Calculated properties

We ran r2SCAN+rVV10 on IrAg₂F₈ (C2/m, #12) and found that its formation energy is -1.50 eV/atom.
We ran r²SCAN on TiHf₅N₅ (C2/m, #12) and found that its formation energy is -1.72 eV/atom.
We ran r²SCAN on ScIrZn2 (I4/mmm) and found that its formation energy is -0.59 eV/atom.
We ran r2SCAN+rVV10 on ZrHgI₄ (C2/c, #15) and found that its formation energy is -0.80 eV/atom.
We ran r2SCAN+rVV10 on C₁₀H₂₈N₃₂O₈ (P-1, #2) and found that its formation energy is -0.16 eV/atom.
When Zn₄AgCa₂Ge₃ (P-4m2, #115) is calculated with r²SCAN, the formation energy is -0.37 eV/atom.
We ran r²SCAN on Ag₃IrBa₄ (Pm, #6) and found that its formation energy is -0.22 eV/atom.
We ran r2SCAN+rVV10 on La6Ir2AsSe3 (C2/m) and found that its formation energy is -1.70 eV/atom.
When Ge₃Cl₅F (Cm, #8) is calculated with r2SCAN+rVV10, the formation energy is -1.10 eV/atom.
When U₂As (P2₁/m, #11) is calculated with r²SCAN, the formation energy is -0.67 eV/atom.
We ran r2SCAN+U on Ti₁₀O₁₃ (C2/m, #12) and found that its formation energy is -2.92 eV/atom.
We ran r²SCAN on AgPdC₂O₆ (P-1, #2) and found that its formation energy is -0.97 eV/atom.